DFT results

HSE06 on r2SCAN geometries run on InAs (F-43m) with Cd replacing 3.12% of the In atoms (5.6×10²⁰ cm⁻³), periodic dopant array, charge state q = 0, cell fixed to the undoped r2SCAN+rVV10 lattice, no SOC (remark: this method missed its lab check) finished: calculated change in the band gap (undoped host with as many holes in jellium) = -0.008 eV, rise of the absorption edge (undoped host with as many holes in jellium) = 0.382 eV, optical effective mass (undoped host with as many holes in jellium) = 0.449 m_e, unscreened plasma energy (undoped host with as many holes in jellium) = 1.31 eV
r²SCAN run on GaAs (F-43m) with Te replacing 3.7% of the As atoms (8.1×10²⁰ cm⁻³), periodic neutral impurities, r2SCAN lattice of the undoped host, spin-orbit coupling neglected (remark: the same calculation in HSE06 missed its lab check) finished: calculated change in the band gap (undoped host with as many electrons in jellium) = -0.005 eV
TASK on r2SCAN geometries run on crystalline InGaZnO₄ (R3m) containing 7.7×10²⁰ cm⁻³ of substitutional Sn on 6.25% of the In positions, crystal with separate Ga and Zn layers, neutral dopants in a periodic supercell, undoped r2SCAN lattice parameters, without SOC (remark: the same calculation in HSE06 missed its lab check) finished: calculated change in the band gap (undoped host with as many electrons in jellium) = -0.023 eV, rise of the absorption edge (undoped host with as many electrons in jellium) = 0.906 eV, optical effective mass (undoped host with as many electrons in jellium) = 0.399 m_e, unscreened plasma energy (undoped host with as many electrons in jellium) = 1.63 eV
TASK on r2SCAN geometries run on cubic In₂O₃ (Ia-3) doped with 1.9×10²¹ cm⁻³ Hf (6.25% of the In sites), periodically repeated neutral dopants, site with 6 O neighbors and point symmetry 2, r2SCAN lattice constants of the pristine host, no SOC (remark: the same calculation in HSE06 missed its lab check; another form is close in energy, and other methods may prefer it) finished: calculated change in the band gap (undoped host with as many electrons in jellium) = -0.098 eV, rise of the absorption edge (undoped host with as many electrons in jellium) = 1.543 eV, optical effective mass (undoped host with as many electrons in jellium) = 0.458 m_e, unscreened plasma energy (undoped host with as many electrons in jellium) = 2.40 eV
r²SCAN run on In2O3 (Ia-3) with H on 4.17% of the O sites (1.9×10²¹ cm⁻³), periodic array of neutral dopants, at the undoped r2SCAN lattice, no spin-orbit coupling (remark: the same calculation in HSE06 missed its lab check) finished: calculated change in the band gap (undoped host with as many electrons in jellium) = -0.041 eV, rise of the absorption edge (undoped host with as many electrons in jellium) = 1.685 eV, optical effective mass (undoped host with as many electrons in jellium) = 0.462 m_e, unscreened plasma energy (undoped host with as many electrons in jellium) = 2.39 eV
r²SCAN run on SnO2 (P42/mnm) with H on 1.56% of the O sites (8.6×10²⁰ cm⁻³), periodic array of neutral dopants, at the undoped r2SCAN lattice, no spin-orbit coupling (remark: the same calculation in HSE06 missed its lab check) finished: calculated change in the band gap (undoped host with as many electrons in jellium) = -0.005 eV, rise of the absorption edge (undoped host with as many electrons in jellium) = 1.276 eV, optical effective mass (undoped host with as many electrons in jellium) = 0.376 m_e, unscreened plasma energy (undoped host with as many electrons in jellium) = 1.78 eV
HSE06 on r2SCAN+rVV10 geometries run on 2H-phase MoTe₂ (P63/mmc) with 12.5% substitution of Ta for Mo (dopant density 1.6×10²¹ cm⁻³), bulk layered host at its undoped r2SCAN+rVV10 lattice constants, regularly spaced neutral dopants, without spin-orbit effects (remark: this method missed its lab check) finished: calculated change in the band gap (undoped host with as many holes in jellium) = -0.039 eV
r²SCAN run on 3C-SiC (space group F-43m) doped with 1.5×10²¹ cm⁻³ Ga occupying 3.12% of the Si sites, periodic neutral impurities, r2SCAN lattice of the undoped host, spin-orbit coupling neglected (remark: the same calculation in HSE06 missed its lab check) finished: calculated change in the band gap (undoped host with as many holes in jellium) = 0.039 eV, optical effective mass (undoped host with as many holes in jellium) = 0.714 m_e, unscreened plasma energy (undoped host with as many holes in jellium) = 1.71 eV
LAK on r2SCAN geometries run on Si3Ge (P-4m2) with As on 6.25% of the Ge sites (7.5×10²⁰ cm⁻³), ordered alloy, periodic array of neutral dopants, at the undoped r2SCAN lattice, no spin-orbit coupling (remark: the same calculation in HSE06 missed its lab check) finished: calculated change in the band gap (undoped host with as many electrons in jellium) = 0.003 eV
r²SCAN run on Ge (Fd-3m) with P on 0.463% of the Ge sites (2.0×10²⁰ cm⁻³), periodic array of neutral dopants, at the undoped r2SCAN lattice, no spin-orbit coupling, conduction band edge taken at L (remark: the same calculation in HSE06 missed its lab check; the band edge that is followed isn't the host's outermost in this method) finished: calculated change in the band gap (undoped host with as many electrons in jellium) = -0.002 eV
r²SCAN run on In₂O₃ (cubic, Ia-3) with a substitutional Hf content of 9.5×10²⁰/cm³ (3.12% of In lattice sites), periodically repeated neutral dopants, site with 6 O neighbors and point symmetry 2, r2SCAN lattice constants of the pristine host, no SOC (remark: the same calculation in HSE06 missed its lab check; another form is close in energy, and other methods may prefer it) finished: calculated change in the band gap (undoped host with as many electrons in jellium) = -0.020 eV, rise of the absorption edge (undoped host with as many electrons in jellium) = 1.206 eV, optical effective mass (undoped host with as many electrons in jellium) = 0.388 m_e, unscreened plasma energy (undoped host with as many electrons in jellium) = 1.84 eV
r2SCAN on r2SCAN+rVV10 geometries run on Ta-substituted 2H-WSe₂ (P63/mmc, 4.17% of W replaced, N_Ta = 6.7×10²⁰ cm⁻³), bulk layered host at its undoped r2SCAN+rVV10 lattice constants, regularly spaced neutral dopants, without spin-orbit effects (remark: the same calculation in HSE06 missed its lab check) finished: calculated change in the band gap (undoped host with as many holes in jellium) = 0.008 eV